DFT results

compound, space group, system, theory, remark, result
reaction Ir(C2H4)2(acac)* + H* → Ir(C2H4)2* + Hacac* on Ir(211) precovered with 5.5 H per nm², -, "1.82 nm² cell, Hacac: acetylacetone (enol), acac: acetylacetonate", harmonic transition-state theory on rev-vdW-DF2, "this method missed its lab check on clean surfaces' barriers; the barrier may be too low, as DFT didn't follow the whole path; DFT didn't follow the whole path; may be too fast, as any rise to the separated fragments isn't counted", "log10 of the site-normalized forward rate constant in s⁻¹ at unit coverages, 200 °C 5.7; log10 of the site-normalized forward rate constant in s⁻¹ at unit coverages, 300 °C 7.1; log10 of the site-normalized forward rate constant in s⁻¹ at unit coverages, 400 °C 8.1"
"slab model of the orthorhombic Pca21 Hf₀.₅Zr₀.₅O₂ (100) surface (free-standing, 3 cation layers)", -, "clean slab, c as the polar axis, Hf layers alternating with Zr layers", r²SCAN+rVV10, not checked against measurements; it may have no barrier to the lower form; only metastable, mean bond length of oxygen with 2 cation neighbours on the negatively polarised face 1.96 Å; average Bader charge of O bonded to 2 cations at the negative polar face -1.20 e; mean bond length of oxygen with 3 cation neighbours on the negatively polarised face 2.15 Å; average Bader charge of O bonded to 3 cations at the negative polar face -1.36 e
(001)-oriented monoclinic HfO₂ on amorphous SiO₂, -, O atom (bonded to 3 Si at 1.79 to 1.84 Å; 3.9 Å from the defect's centre; 4.8 Å into the amorphous SiO2 from the other interface) at an O vacancy (charge +2; 6.2 Å into the amorphous SiO2 from the interface) in a stack, HSE06 ΔSCF, atoms' shifts narrowly missed their lab check; one small model of the interface; includes a wider rearrangement of the stack; not converged with the cell's size; includes this model's interface dipole, ΔEB(O 1s) relative to the average inside defect-free monoclinic HfO₂ 4.28 eV
In-Zn-O in the amorphous phase (In:Zn at. ratio 2:1), -, "In atom (bonded to 5 O and 1 H; to 5 O without the defect; 2.04 Å from the defect) at an O vacancy holding one H (charge +1; as H on metal; the missing O was bonded to 3 In and 1 Zn; nearest metals Zn at 2.0 Å, In at 2.1 Å, In at 2.2 Å, In at 2.8 Å and In at 3.5 Å)", DFT-r2SCAN, "not checked against measurements; a learned potential made the glass; without the cell's charged background, about 0.2 eV higher per unit of positive charge; with the core hole its sign may differ", initial-state In 1s core-level shift (CLS) from the mean In binding energy in the defect-free film 0.53 eV; initial-state In 1s core-level binding energy shift relative to the same atom in the defect-free structure 0.33 eV
In-Ga-O in the amorphous phase (In:Ga at. ratio 1:5), -, "Ga atom (with a share of the trapped electrons; neighbours O at 1.89, 1.91 and 1.92 Å; nearest metal Ga at 2.44 Å; 4.76 Å from the defect) at interstitial H (charge -1; as a hydroxyl; nearest metals Ga at 2.2 Å, In at 2.6 Å, Ga at 2.8 Å, Ga at 2.8 Å and Ga at 3.1 Å)", r²SCAN ΔSCF, "not checked against measurements; a learned potential made the glass; metals trap two of the electrons, and in HSE06 such forms are almost never as stable as charge +1; includes a lasting rearrangement of the glass; without the cell's charged background, about 0.2 eV higher per unit of positive charge", Ga 2p binding energy relative to the average for gallium in the defect-free film -0.80 eV
reaction Al(CH3)2Cl* → Al(CH3)2* + Cl* on Al-terminated θ-CuAl2(001) precovered with 3.8 (Cp) per nm², -, 1.83 nm² surface supercell, rev-vdW-DF2, "this method missed its lab check on clean surfaces' barriers; the surface itself rearranges; an adsorbed state may be short-lived; the barrier may be far too high, as the path may not begin at the reactant's lowest pose; the layer rearranges into a higher form than its reference, and a lower one may exist; the search may have missed a lower arrangement of the layer; only an estimate, as no saddle converged", reaction barrier measured from the adsorbed reactant 1.17 eV
In-Ga-O in the amorphous phase (In:Ga at. ratio 3:1), -, "O atom (bonded to 2 In and 1 Ga at 1.89 to 2.20 Å), defect-free quenched configuration #8", HSE06 on r²SCAN geometries, such values missed their lab check; a learned potential made the glass, oxygen-17 quadrupolar coupling C_Q 5.09 MHz
VC (vanadium carbide), "Fm3̄m, No. 225", "O bound to the V vacancy, O coordination: 5 V, host C off-site, includes vacancy creation, reference states: gaseous O₂ for O, pure element for removed V", r²SCAN+rVV10 on rescaled r²SCAN geometries, "not checked against measurements; run without spin, though r2SCAN would give the crystal moments", dissolution energy neglecting zero-point vibrations 1.08 eV; solution energy E_sol with r²SCAN ZPE 1.10 eV
Ga-Zn-O in the amorphous phase (Ga:Zn at. ratio 1:5), -, "O atom (bonded to 4 Zn; 2.45 Å from the defect) at interstitial H (charge -1; as a hydroxyl; nearest metals Zn at 2.3 Å, Zn at 2.3 Å, Ga at 2.4 Å, Zn at 2.4 Å and Zn at 2.6 Å)", DFT-r2SCAN, "not checked against measurements; a learned potential made the glass; it may ionize in a larger cell; metals trap two of the electrons, and in HSE06 such forms are almost never as stable as charge +1; without the cell's charged background, about 0.2 eV higher per unit of positive charge; with the core hole its sign may differ", initial-state O 1s core-level shift (CLS) from the mean O binding energy in the defect-free film -0.32 eV; initial-state O 1s core-level binding energy shift relative to the same atom in the defect-free structure -0.24 eV
reaction Ni(dmap)* + H* → Ni* + Hdmap* on Al-terminated Ni2Al3(10-11), -, "Hdmap: 1-dimethylamino-2-propanol, dmap: 1-dimethylamino-2-propoxide", rev-vdW-DF2, "this method missed its lab check; the saddle is only one stage's, and another may be higher; DFT didn't follow the whole path", activation energy relative to the separately adsorbed reactants 2.17 eV
clean (110) surface of tantalum, -, "surface Ta atom (bonded to 10 Ta, and to Ru of the adsorbate; 0.1 Å below the adsorbate-free surface's top heavy atom) beside reacted RuO4 (split into ORu (on Ta) and 3 × O (on Ta)), θ = 0.81 nm⁻²", PBEsol ΔSCF on r²SCAN+rVV10 geometries, "its lab check passed, but had no case like this; other products may be lower", "Ta 4f7/2 core-level binding energy (CLBE, Fermi-level reference, aligned to one measured peak) 21.85 eV; tantalum 4f7/2 core-electron binding energy shift (ΔCEBE) from the same level in the substrate 0.28 eV"
β-Si3N4(0001) with 6.0 NH2 and 6.0 NH per nm², -, "band of the N-H stretch of NH bonded to two Si (one mode per cell) at the reacting site before the step N-HfCl(NH2)2* + NH3 → N-Hf(NH2)3* + HCl (earlier: HfCl4 binds at N-H and loses Cl as HCl, then NH3 replaces the grafted group's Cl with NH2, releasing HCl (twice)), 1.5 nm² cell", DFT-PBEsol, not checked against measurements, IR intensity per cell from the dynamic dipole normal to the surface 22 km/mol
Lu₇Pd₂Te₂, "Imm2, No. 44", "crystal structure from r2SCAN, cell edges a, c, b in order of increasing length", LAK + Boltzmann transport with a constant mean free path, the same calculation in r2SCAN missed its lab check; so anisotropic that a polycrystal's value can lie far from the mean, "ordinary RH at 295 K (H ∥ a, low-field limit, negative if electron-like) 11.6 ×10⁻¹⁰ m³/C; weak-field ordinary Hall coefficient at 295 K with the magnetic field along the b axis -6.82 ×10⁻¹⁰ m³/C; low-field ordinary Hall coefficient RH at 295 K for B ∥ c -4.96 ×10⁻¹⁰ m³/C; low-field ordinary Hall constant at 295 K, averaged over field directions (positive if hole-like) -0.060 ×10⁻¹⁰ m³/C"
Cu(111)/Si-terminated 3C-SiC(111) coincidence interface containing V, -, "substituting for Cu 1.0 Å from the interface plane, one solute atom per 0.72 nm², matched at 13:9 surface cells, rotated by 13.9°, SiC strained by -1.4% and -1.4%", DFT-r2SCAN, "not checked against measurements; an idealized interface, with no sites tried inside the SiC", E_seg relative to a substitutional site in bulk Cu (negative if bound) -0.91 eV
α-quartz germanium dioxide, -, "substitutional F impurity at the O site, μ_tot(q = 0) = 1 μB, μ_tot(q = -1) = 0 μB, q = 0 in a metastable atomic configuration", HSE06 + one-dimensional multiphonon theory, "one charge is never the lowest (negative U); it has rearranged away from the named sites; the carrier moves to other atoms on the way, and a lower barrier may exist; one vibration describes it poorly; other routes probably dominate; depends on where the coupling is taken; such values missed their lab check badly, and real capture can be far faster", "hole capture cross section by direct multiphonon emission at 300 K for the defect in charge state -1 1.4e-18 cm²; hole capture cross section by direct multiphonon emission at 150 K for the defect in charge state -1 5.8e-19 cm²; hole capture cross section by direct multiphonon emission at 450 K for the defect in charge state -1 4.8e-18 cm²; direct multiphonon hole capture coefficient at 300 K for the defect in charge state -1 5.1e-12 cm³/s; local Arrhenius activation energy of the cross-section for capturing a hole at charge -1, near 300 K 0.06 eV"
the second transition state in the aqueous cleavage of the Si-P bond of SiH2(OH)-PH2 (a cluster model of phosphorus-doped silicon) by water (helped by NH3), -, "3 further explicit waters, etchant at 1 mol/L, associative path; at this point: Si-P breaks", ωB97M-V/SMD//B3LYP-D4, -, Si-P Wiberg bond order (bond to the leaving group) 0.31; intrinsic atomic orbital partial charge on the central silicon atom 1.27 e; intrinsic atomic orbital (IAO) charge of the departing phosphorus -0.66 e